Simulation summary

gas-phase reaction AlMeCl2(py) → AlMeCl2 + pyridine, py: pyridine
functional: PBE0-D3(BJ)
remark: this method missed its lab check
BDE at 298 K: 147.7 kJ/mol
reaction entropy at 298 K and 1 bar: 166 J/(mol K)

gaseous HfCp2Cl2⁻, doublet, anion of: dichlorobis(cyclopentadienyl)hafnium
functional: ωB97X-D3(BJ)
stockholder (Hirshfeld) charge on Hf: 0.41 e
Hirshfeld charge of each Cp ring: -0.33 e
Hirshfeld partial charge on each chlorine atom: -0.38 e
Hirshfeld spin on Hf: 0.53
Hirshfeld spin population on each cyclopentadienyl ligand: 0.19
Hirshfeld atomic spin population of each Cl: 0.05

isolated neutral Mg–Rh atom pair, lowest-lying state found, central collision (b = 0), energy in the centre-of-mass frame
functional: scalar-relativistic LDA
remark: not checked against measurements
classical turning point at 1 eV: 1.726 Å
classical turning point at 3 eV: 1.635 Å
classical turning point at 10 eV: 1.443 Å
classical turning point at 30 eV: 1.222 Å
classical turning point at 100 eV: 0.970 Å
classical turning point at 300 eV: 0.733 Å

rock-salt ScBi (Fm-3m), r2SCAN structure
functional: r²SCAN + Boltzmann transport with a constant relaxation time
remark: this method missed its lab check on Hall coefficients for a constant mean free path; without dispersion, so weakly bound layers or chains may lie too far apart; the mean Hall coefficient's sign depends on the scattering that is assumed
ordinary Hall coefficient R0 in the weak-field limit at 295 K (negative for electron-like carriers): 15.9 ×10⁻¹⁰ m³/C

Cl-atom loss on electron ionization of gaseous WCl5(NCO) (products: WCl4(NCO)⁺ + Cl + 2 e⁻)
functional: ωB97M-V//ωB97X-D3(BJ)
remark: not checked against measurements
thermochemical reaction threshold ΔE(0 K): 10.52 eV

SiBrN(CH3)2* on the Si-terminated hexagonal MoSi2(10-11) surface
functional: rev-vdW-DF2
d_min(N–Si), adsorbate N to surface Si: 1.97 Å
d_min(Si–Mo), adsorbate Si to surface Mo: 2.58 Å
shortest bond from adsorbate Si to surface Si: 2.62 Å
r(C–N) within the adsorbate: 1.49 Å
r(N–Si) within the adsorbate: 1.97 Å
r(Si–Br) within the adsorbate: 2.31 Å

pristine AlN (10-10) facet, C atom (in C2H3O2; bonded to 3 H and C) of reacted acetic acid (split into C2H3O2 (on Al) and H (on N)), adsorbed at a surface density of 1.08 × 10¹⁴ per cm²
functional: r²SCAN ΔSCF on r²SCAN+rVV10 geometries
remark: not checked against measurements; other products may be lower
C 1s binding energy shift relative to C bonded to 3 H and C in gas-phase AcOH: -0.69 eV
initial-state C 1s binding energy shift with respect to C bound to 3 H and another C in gaseous AcOH: 0.48 eV
ΔBE_final-state(C 1s) vs. C bonded to 3 H and C in AcOH(g): -1.17 eV

the gas-phase reaction Ru(tBu-amd)2(CO)2 + NH3 → Ru(NH2)(tBu-amd)(CO)2 + HtBu-amd, tBu-amd: N,N'-di-tert-butylacetamidinato
functional: transition-state theory on r²SCAN-D4//PBE0-D3(BJ)
remark: not checked against measurements; the saddle lies below the separated products; the barrier from the reactants' complex may be much higher
log10 of the rate per molecule in s⁻¹ at a co-reactant partial pressure of 100 Pa and 200 °C: -4.9
log10 of the rate per molecule in s⁻¹ at a co-reactant partial pressure of 100 Pa and 300 °C: -3.8
log10 of the rate per molecule in s⁻¹ at a co-reactant partial pressure of 100 Pa and 400 °C: -2.9

clean (110) surface of molybdenum, reaction MoO2(acac)2 → C10H13MoO6* + H* (by C-H scission; MoO2(acac)2 = bis(acetylacetonato)dioxomolybdenum) at a full inhibitor layer of bis(dimethylamino)dimethylsilane (bound by SiMe2(NMe2)2 → SiC6H17N2* + ½ H2; 2.0 per nm²), 10 Pa gas pressure, 1.54 nm² cell
functional: transition-state theory on optB88-vdW//r²SCAN+rVV10
remark: not checked against measurements; a product has no bond to the surface, and might desorb; the inhibitors move aside, over an unknown barrier; with estimated vibrations
log10 of the reverse rate constant in s⁻¹ at 250 °C: 4.2

+2 charge state of the peroxide created when holes self-trap in amorphous InGaZnO4 with its density lowered to 4.75 g/cm³, on atoms up to a few Å from a valence-band-edge O atom initially bound to Zn at 1.85 and 1.91 Å and to In at 2.08 Å
functional: r²SCAN
remark: a learned potential made the glass; not checked against measurements, and a related check on crystals missed; one site in one model; includes a lasting rearrangement of the glass; the holes would rather be in the valence band
(2+/0) charge transition level below the CBM: 1.87 eV
(2+/0) charge transition level above the VBM: -0.29 eV

clean Si(001)-(2×1) surface, reaction PH3(g) → PH2* + H* (dissociative adsorption) at the two atoms of one dimer (bare Ge and bare Ge), 2.36 nm² simulation cell
functional: transition-state theory on HSE06-D3(BJ)//r²SCAN+rVV10
remark: r2SCAN+rVV10 missed its lab check on barriers
log10 of the gas-surface reaction rate in s⁻¹ per free site at a reactant gas pressure of 1 Torr and 400 °C: 3.7
log10 of the gas-surface reaction rate in s⁻¹ per free site at a reactant gas pressure of 1 Torr and 600 °C: 3.4
log10 of the gas-surface reaction rate in s⁻¹ per free site at a reactant gas pressure of 1 Torr and 800 °C: 3.3
log10 of the gas-surface reaction rate in s⁻¹ per free site at a reactant gas pressure of 1 Torr and 1000 °C: 3.2

cubic rocksalt (B1) Al0.67Sc0.33N with 4.17% lanthanum substitution on the cation sublattice, zero external stress, random alloy modelled by one Al30Sc16La2N48 SQS
functional: HSE06 on r²SCAN+rVV10 geometries
remark: not checked against measurements
VBM relative to wurtzite, aligned at the anions: 1.00 eV
E_CBM − E_CBM(wurtzite), aligned at the anions: -0.90 eV

gas-phase dissociative electron attachment e⁻ + SiBr(OMe) → SiBr + OCH3⁻
functional: CCSD(T)//ωB97X-D3(BJ)
remark: not checked against measurements
thermochemical reaction threshold ΔE(0 K): 3.24 eV

amorphous Ga-Zn oxide (Ga:Zn = 1:5), Zn atom (neighbours O at 1.92, 1.97, 2.05 and 2.08 Å; nearest metal Zn at 2.87 Å; 4.37 Å from the defect) at an O vacancy (charge +1; the missing O was bonded to 4 Zn; nearest metals Zn at 2.0 Å, Zn at 2.0 Å, Zn at 2.1 Å, Zn at 2.2 Å and Zn at 2.8 Å)
functional: LAK on r²SCAN geometries
remark: not checked against measurements; a learned potential made the glass; it may ionize in a larger cell; the isotropic part lacks core polarization; this form is never the stable one in HSE06
⁶⁷Zn isotropic hyperfine parameter A_iso: 24.2 MHz
⁶⁷Zn hyperfine principal value (smallest in magnitude): 23.7 MHz
⁶⁷Zn HFC tensor principal value of intermediate magnitude: 23.9 MHz
largest-magnitude principal component of the zinc-67 hyperfine interaction: 25.1 MHz

gaseous Ru(Me-amd)(CO), name: carbonyl(N,N'-dimethylacetamidinato)ruthenium
functional: binary-encounter-Bethe (BEB) theory on Hartree-Fock orbitals with an ωB97M-V threshold
remark: not checked against measurements; Hartree-Fock's electronic state may differ from DFT's
total electron impact ionisation cross-section at 50 eV: 21.2 Å²
total electron impact ionisation cross-section at 70 eV: 22.7 Å²
total electron impact ionisation cross-section at 100 eV: 22.5 Å²
total electron impact ionisation cross-section at 200 eV: 18.3 Å²
total electron impact ionisation cross-section at 500 eV: 11.0 Å²
total electron impact ionisation cross-section at 1000 eV: 6.72 Å²

amorphous Al2O3 with 7.2 OH per nm², F atom (in a molecule with no bond to the surface; bonded to S; F-S 1.57 Å) of intact adsorbed SF4, coverage 0.90 per nm²
functional: PBEsol ΔSCF on r²SCAN+rVV10 geometries
remark: not checked against measurements; one small patch, and a learned potential made the glass; the surface is metastable, as it has a lower form; partly dissociated, with a bond stretched by over 18%; at best metastable, as a reacted form is lower; less sure, as electrons probably drifted into a level that the hole pulls down
EB(F 1s) − EB(F 1s of gaseous SF4, site bonded to S at 1.66 Å): 0.98 eV